Computed values

A surface Ni atom (bonded to 4 Si, and to C and Ga of the adsorbate; 0.5 Å above the adsorbate-free surface's top heavy atom) beside intact adsorbed GaMe3 on clean (010)-oriented NiSi surface (Pnma convention, b shorter than a and c) (θ = 0.89 nm⁻²) was studied in PBEsol ΔSCF on r²SCAN+rVV10 geometries (remark: its lab check passed, but had no case like this; the thin slab distorts; the surface is metastable, as it has a lower form; at best metastable, as a reacted form is lower), where its core-level Ni 2p3/2 binding-energy shift (relative to the substrate's own line) equals -0.65 eV.